Calculated properties

[DFT (r2SCAN)] Sc2Rh4Ir2C (I4/mmm), 193Ir Mössbauer spectrum: Ir isomer shift relative to Ir metal = 0.55 mm/s